Simulation summary

Compound & System & Theory & Remark & Result \\
\hline
H_i near SiO2/4H-SiC on the polar (0001) and (0001̄) faces (model 3) & SiO2/4H-SiC(000-1) C-face interface 2, 2.0 Å into the amorphous SiO2, neighbours 1 C at q = +1 and 1 C at q = -1 & TASK & one site in one model; includes a wider rearrangement of the stack; its rebonding leaves an atom further out short of a bond; the H stays a proton, with its electrons on the stack's own atoms; its depth differs with its charge; the same calculation in HSE06 missed its lab check & effective correlation energy U (charge 0) -0.20 eV \\
Zn_Si near the a-SiO2/a-InGaZnO4 interface (model 2) & 1.9 Å deep in the a-SiO2 layer measured from interface 2, bonded to 4 O & HISS & one site in one model; includes a wider rearrangement of the stack; involves a charge at which the stack's own anions bond to each other; not converged with the cell's size; the same calculation in HSE06 missed its lab check & effective correlation energy U (charge -1) -0.61 eV \\
O interstitial near the HfO2–Si(001) interface & 0.7 Å into the Si from interface 1, the upper (001) face of Si against HfO2, bonded to 2 Si at charge 0, bonded to 1 Hf + 2 Si at charge -2 & r²SCAN & one site in one model; not converged with the cell's size; the same calculation in HSE06 missed its lab check & effective correlation energy U (charge -1) -1.75 eV \\
N vacancy near the interface of SiO2 on Si3N4 (model 2) & 2.2 Å deep in the a-Si3N4 layer measured from interface 2, bonded to 3 Si & HSE06 & one site in one model; the defect moves or rebonds away from this site; this method missed its lab check & effective correlation energy U (charge -2) -0.52 eV \\
Ga vacancy near the pseudomorphic Al0.25Ga0.75N/GaN(0001) interface & 3.6 Å into GaN from interface 1, Ga-face GaN (0001) / Al0.25Ga0.75N, 4-fold N coordination & r²SCAN & one site in one model; the same calculation in HSE06 missed its lab check & effective correlation energy U (charge -1) 0.39 eV; effective correlation energy U (charge -2) 0.41 eV \\
O vacancy near the o-HfO2(100)/a-SiO2 interface & 5.9 Å deep in the a-SiO2 layer measured from interface 2, bonded to 2 Si & HSE06 & one site in one model; this method missed its lab check & effective correlation energy U (charge +1) -1.64 eV \\
interstitial O near the interface of SiO2 with Al0.25Ga0.75N of either polarity & 0.5 Å into the amorphous SiO2 from interface 2, the N face, (000-1), of Al0.25Ga0.75N against SiO2, bonded to 1 Ga + 1 Si at charge +2, bonded to 1 Ga + 1 Si at charge -2 & HSE06 & one site in one model; includes a wider rearrangement of the stack; the defect moves or rebonds away from this site; not converged with the cell's size; this method missed its lab check & effective correlation energy U (charge +1) 0.60 eV \\
oxygen interstitial close to the amorphous Al2O3/amorphous SiO2 interface & distance to interface 1 = 4.7 Å, in a-Al2O3, local coordination 2 Al + 1 O at q = +1, 3 Al at q = -2 & r²SCAN & one site in one model; includes a wider rearrangement of the stack; the defect moves or rebonds away from this site; not converged with the cell's size; its depth differs with its charge; the same calculation in HSE06 missed its lab check & effective correlation energy U (charge -1) -0.51 eV \\